crystal & theory & remark & log10 of the forward rate constant in s⁻¹ at 200 °C & log10 of the forward rate constant in s⁻¹ at 300 °C & log10 of the forward rate constant in s⁻¹ at 400 °C & log₁₀(k_−1/s⁻¹), reverse step, per site with θ = 1 for each reacting adsorbate, T = 300 °C \\
\hline
dissociation of adsorbed PH into adsorbed H and P on Ru(0001) & harmonic transition-state theory on optB88-vdW//rev-vdW-DF2 & the same calculation in rev-vdW-DF2 missed its lab check on barriers & 12.4 & 12.6 & 12.7 & 7.4 \\